First-principles data

| Formula | Case | Functional | Remark | Defect diffusivity at 100 °C in charge state +2, as log10(D in cm²/s) | Defect diffusivity at 200 °C in charge state +2, as log10(D in cm²/s) | Defect diffusivity at 300 °C in charge state +2, as log10(D in cm²/s) | Defect diffusivity at 400 °C in charge state +2, as log10(D in cm²/s) |
|---|---|---|---|---|---|---|---|
| missing oxygen atom in the amorphous InGaZnO4 network | N = 168 atoms, sample 5 | HSE06 + transition-state theory with r2SCAN prefactors | a learned potential made the glass; not checked against measurements; corrected for the glass's own relaxation | -17.5 | -14.1 | -11.9 | -10.4 |